Calculated properties

MoO2I2* dissociation to MoOI2* + O* at the (321) surface of molybdenum; rev-vdW-DF2 (remark: this method puts whole depositions too far uphill; a bond is so stretched that an adsorbate may be little more than its pieces); reaction energy (each species adsorbed separately) -0.68 eV
reaction cyclo[C(CH2CH3)CH2CHCHCHCH]* → PhEt* + H* on Ru(10-15), PhEt: ethylbenzene; optB88-vdW//rev-vdW-DF2 (remark: not checked against measurements); reaction energy (each species adsorbed separately) -0.48 eV
the reaction CH3CH2C* → CH3CHC* + H* on Rh(111); RPBE//rev-vdW-DF2 (remark: not checked against measurements); reaction energy (each species adsorbed separately) 0.30 eV
amorphous SiO2 with 4.1 OH per nm², reaction O-H* + (O)2Zr(NMe2)2* → (O)3Zr(NMe2)* + HNMe2 (later ligand exchange; following O-H* + Zr(NMe2)4 → O-Zr(NMe2)3* + HNMe2 and then O-H* + O-Zr(NMe2)3* → (O)2Zr(NMe2)2* + HNMe2; the grafted Zr is bonded to two O of the surface), 1.45 nm² cell; RPBE//r2SCAN+rVV10 (remark: not checked against measurements; may be largely strain; one patch of a glass that a learned potential made); reaction energy (to the separated products) -0.17 eV; reaction energy (to the adsorbed products, before desorption) -0.45 eV; desorption energy of the gaseous product 0.28 eV
ZnCl* + * → Zn* + Cl* on Ir(111), with * a surface site; r2SCAN+rVV10//rev-vdW-DF2 (remark: this method puts whole depositions too far uphill); reaction energy (each species adsorbed separately) 0.19 eV
MoSi2(10-11) surface reaction CH3NH2* → CH3NH* + H* (hexagonal crystal structure, Si-terminated slab); optB88-vdW//rev-vdW-DF2 (remark: not checked against measurements); reaction energy (each species adsorbed separately) -0.59 eV